{"compound": "1T-TaSe2", "space_group": "P-3m1", "system": "-1.6% uniaxial strain along [11-20]", "method": "r²SCAN+D3(BJ)", "average Poisson strain [%]": 0.324}
{"compound": "Zr3S5Te", "space_group": "P3m1", "system": "-1.5% uniaxial strain along [11-20]", "method": "r²SCAN+D3(BJ)", "average Poisson strain [%]": 0.284}
{"compound": "Sc2InGaO6", "space_group": "P-3m1", "system": "-1% uniaxial strain along [0001]", "method": "DFT-HSE06", "average Poisson strain [%]": 0.191}
{"compound": "Hg3 S1 Se2", "space_group": "P3m1, #156", "system": "under uniaxial strain of -1.6% in the [112̄0] direction", "method": "DFT-r2SCAN", "average Poisson strain [%]": 0.599}
{"compound": "Co2Al2Si", "space_group": "P-3m1", "system": "+2% uniaxial strain along [0001]", "method": "DFT-r2SCAN", "average Poisson strain [%]": -0.401}
{"compound": "Hf1 S3 Se7 Zr4", "space_group": "P3m1, #156", "system": "under uniaxial strain of +3% in the [112̄0] direction", "method": "r²SCAN+D3(BJ)", "average Poisson strain [%]": -0.599}
{"compound": "LaIr2B2N", "space_group": "I4/mmm", "system": "+1.6% uniaxial strain along [001]", "method": "DFT-r2SCAN", "average Poisson strain [%]": -0.518}
{"compound": "Ni1 Pd4", "space_group": "I4/mmm, #139", "system": "under uniaxial strain of +2% in the [110] direction", "method": "DFT-PBEsol", "average Poisson strain [%]": -0.777}
{"compound": "Mg1 S2 Se2 Zn3", "space_group": "R3m, #160", "system": "under uniaxial strain of -0.5% in the [0001] direction", "method": "DFT-r2SCAN", "average Poisson strain [%]": 0.128}
{"compound": "As4 In5 Sb1", "space_group": "I4̄m2, #119", "system": "under uniaxial strain of +2.4% in the [001] direction", "method": "DFT-r2SCAN", "average Poisson strain [%]": -0.817}
{"compound": "Ga2 Hf1 Mg1 O6", "space_group": "R3, #146", "system": "under uniaxial strain of -1.2% in the [112̄0] direction", "method": "DFT-r2SCAN", "average Poisson strain [%]": 0.408}
{"compound": "Cs1 K2 O8 P2 Sc1", "space_group": "P3̄m1, #164", "system": "under uniaxial strain of -1.2% in the [112̄0] direction", "method": "DFT-r2SCAN", "average Poisson strain [%]": 0.428}
{"compound": "Al1 Cu2 Mg8 Zn1", "space_group": "P422, #89", "system": "under uniaxial strain of -0.5% in the [001] direction", "method": "DFT-r2SCAN", "average Poisson strain [%]": 0.112}
{"compound": "Hf1 Ni2 Si2", "space_group": "I4/mmm, #139", "system": "under uniaxial strain of +2% in the [001] direction", "method": "DFT-r2SCAN", "average Poisson strain [%]": -0.759}
{"compound": "1T-SnSe₂", "system": "under uniaxial strain of +1.5% in the [11̄00] direction", "method": "r²SCAN+D3(BJ)", "average Poisson strain [%]": -0.423}
{"compound": "InAl2PAs2", "space_group": "I-4m2", "system": "-1% uniaxial strain along [110]", "method": "DFT-r2SCAN", "average Poisson strain [%]": 0.340}
{"compound": "Al2 In3 N2 P3", "space_group": "R3m, #160", "system": "under uniaxial strain of -1.2% in the [11̄00] direction", "method": "DFT-r2SCAN", "average Poisson strain [%]": 0.350}
{"compound": "rhombohedral LaFeO3", "space_group": "R-3c", "system": "-2% uniaxial strain along [0001]", "method": "DFT-r2SCAN", "average Poisson strain [%]": 0.451}
{"compound": "Cu4 Si1", "space_group": "I4/m, #87", "system": "under uniaxial strain of +2.25% in the [001] direction", "method": "DFT-r2SCAN", "average Poisson strain [%]": -0.760}
{"compound": "WC-type NbN", "space_group": "P-6m2", "system": "-3% uniaxial strain along [11-20]", "method": "DFT-r2SCAN", "average Poisson strain [%]": 0.641}
{"compound": "ZnSiN2", "space_group": "P3m1", "system": "-0.75% uniaxial strain along [11-20]", "method": "DFT-r2SCAN", "average Poisson strain [%]": 0.175}
{"compound": "Al1 F6 Rh1", "space_group": "R3̄, #148", "system": "under uniaxial strain of +1.5% in the [11̄00] direction", "method": "DFT-r2SCAN", "average Poisson strain [%]": -0.224}
{"compound": "Co1 Si1 Ta4", "space_group": "I422, #97", "system": "under uniaxial strain of -0.8% in the [110] direction", "method": "DFT-r2SCAN", "average Poisson strain [%]": 0.227}
{"compound": "C1 Hf6 N1 O1", "space_group": "P312, #149", "system": "under uniaxial strain of -1.5% in the [11̄00] direction", "method": "DFT-r2SCAN", "average Poisson strain [%]": 0.387}